When the strontium magnesium fluoride Sr$_4$Mg$_6$F$_{19}$ in I23 is calculated with r2SCAN, the bare conduction-electron plasma energy E$_p$ is 2.06 eV, the lowest-energy plasmon is 1.38 eV, the interband absorption onset energy is 10.32 eV, the spectral width of the transmission window above the plasmon is 8.94 eV, the fraction of incident sunlight absorbed by an opaque specimen is 77 % and the daylight transmittance of a 10 nm film is 97 %. We ran HSE06 on the mercury cadmium nickel fluoride HgCdNiF$_6$ in P-31c and found that its magnitude of the largest Ni magnetic moment within atomic spheres is 1.76 Bohr magnetons. We ran r2SCAN on the calcium scandium platinum germanide Ca$_2$ScPt$_7$Ge$_3$ in I-4m2 and found that its ρλ along the worst axis is 124 ×10⁻¹⁶ Ω m². We ran r2SCAN on YMg3Pt2 in C2/m and found that its ρλ along the worst axis is 29.6 ×10⁻¹⁶ Ω m². We ran r2SCAN on intermetallic NiRhZnIn in Pmmm and found that its atomic volume is 14.2 Å3/atom. When the europium ytterbium niobium oxide Eu$_2$YbNbO$_6$ in P2$_1$/c is calculated with r2SCAN, the average Bader volume of Eu is 17.0 Å³, the average Bader volume of Yb is 12.5 Å³, the average Bader volume of Nb is 9.0 Å³ and the average Bader volume of O is 13.6 Å³. We ran r2SCAN on Sr2AuGaN in P21/m and found that its intraband plasma frequency is 2.80 eV, its root-mean-square Fermi velocity is 3.42 ×10⁵ m/s, its figure of merit ρ$_{0λ}$ is 24.3 ×10⁻¹⁶ Ω m², its min. plasma freq. is 1.73 eV, its ω$_p$,max is 4.02 eV and its ρλ product along the best axis is 14.2 ×10⁻¹⁶ Ω m². We ran r²SCAN+U on chromous orthosilicate in Fddd and found that its number of 3d electrons per chromium atom in filled states is 4.4, its centroid of the occupied Cr 3d PDOS (E$_{VBM}$ = 0) is -1.35 eV, its number of 3p electrons per silicon atom in filled states is 0.9, its centroid of the occupied Si 3p PDOS (E$_{VBM}$ = 0) is -6.21 eV, its number of 2p electrons per oxygen atom in filled states is 5.1 and its centroid of the occupied O 2p PDOS (E$_{VBM}$ = 0) is -4.73 eV. When SrMgSn in P-62m is calculated with r2SCAN, the incompressibility is 39 GPa. When the bismuth manganese fluoride Bi$_2$MnF$_{12}$ in P1 is calculated with HSE06, the calculated band gap is 2.89 eV. When the barium copper antimonide Ba$_3$Cu$_2$Sb$_4$ in C2/m is calculated with r²SCAN+rVV10, the electric field gradient V$_{zz}$ at Cu is -2.22 ×10²¹ V/m², the Cu-site field-gradient asymmetry parameter is 0.94, the Cu quadrupolar coupling magnitude is 11.8 MHz and the highest-frequency Cu NQR line is 6.72 MHz. When RbKNp2Cl8 in P-1 is calculated with r²SCAN+rVV10, the nearest-neighbour Np–Cl distance is 2.70 Å, the nearest-neighbour K–Cl distance is 3.02 Å and the nearest-neighbour Rb–Cl distance is 3.24 Å. When C$_6$H$_{24}$Ba$_2$N$_2$NiO$_{24}$ in P-1 is calculated with HSE06, the magnitude of the largest Ni magnetic moment within atomic spheres is 1.73 Bohr magnetons. When intermetallic Sc$_2$NiCu$_3$ in R-3m is calculated with r2SCAN, the CIELAB lightness L* is 79, the a* coordinate in CIELAB color space is 0.00, the CIELAB b* is 2 and the C*$_{ab}$ is 2. When La2MnSi in Amm2 is calculated with r2SCAN, the atomic volume is 27.5 Å3/atom. When Hf3Pd4Si4 in Immm is calculated with r2SCAN, the nearest-neighbour Pd–Si distance is 2.38 Å and the nearest-neighbour Hf–Si distance is 2.79 Å.